Q: What does one-shot HSE06 on r2SCAN+rVV10 orbitals and geometries give for a freestanding HfO<sub>2</sub> membrane with (011) faces and 16 cation layers, derived from the polar oIII polymorph (Pca2_1) (polar axis: c, adsorbates: none, face labels: as-cut polarization) (remark: not checked against measurements; the film left that phase as it relaxed, and what it became depends on the search; the phase may yet survive in DFT; a lower form may have been missed; the k-mesh can miss a band edge)?
A: The ionization energy I at the face with positive polarization charge is 6.90 eV, the VBM depth below the vacuum level of the negative polar face is 6.90 eV, the EA (positive polar face) is 1.31 eV, the EA (negative polar face) is 1.31 eV and the theoretical bandgap energy (counting any surface states) is 5.59 eV.

Q: What does r2SCAN+rVV10 give for a freestanding Hf<sub>0.5</sub>Zr<sub>0.5</sub>O<sub>2</sub> membrane with (110) faces and 10 cation layers, derived from the polar oIII polymorph (Pca2_1) ([001] polar axis, Hf and Zr on alternating atomic planes, pristine surfaces) (remark: not checked against measurements; the k-mesh can miss a band edge)?
A: The E<sub>vac</sub> − E<sub>VBM</sub> averaged over both surfaces is 5.83 eV, the mean electron affinity of the two faces is 1.82 eV and the theoretical bandgap energy (counting any surface states) is 4.01 eV.